Simulation summary

1. 2H-SiGe: PET-MAD-S 1.6 (machine-learned potential) shear modulus (Hill average) 49.00 GPa, Young's modulus (Hill average) 122.1 GPa, elastic constant C11 151.2 GPa, elastic constant C12 52.68 GPa, elastic constant C13 33.57 GPa, elastic constant C33 179.7 GPa
2. Ni₆GeSi [P4/mmm], v_Si (q = 0), 32-atom supercell, elemental reference states: PET-OMat-S (machine-learned potential) formation energy 3.50 eV
3. ZrSiN₂F₂, (010) surface slab, thickness ≈ 7 Å, indices referred to the ordered cell, H substituted for the outermost F: PBEsol height between the outermost atoms 7.152 Å, distance from a replaced site to the nearest atom of the rest of the film 1.604 Å
4. potassium metaniobate [P4mm], Ba_K, sublattice concentration 1/8: r²SCAN (remark: doubtful) substitution energy -2.25 eV